{"formula": "post-perovskite magnesium metagermanate", "sg": "Cmcm, #63", "xc": "r2SCAN meta-GGA", "44 component of the elastic stiffness tensor in Voigt notation [GPa]": 51.2, "55 component of the elastic stiffness tensor in Voigt notation [GPa]": 45.4, "66 component of the elastic stiffness tensor in Voigt notation [GPa]": 28.4}